Calculated properties

Crystal	Symmetry	Case	Method	Result
AlBN2	R3m	at 3 GPa	HSE	theoretical minimum direct band gap 5.210 eV
CaCuAs	P63/mmc	-	PET-OMAD-S (machine-learned potential)	compression modulus 67 GPa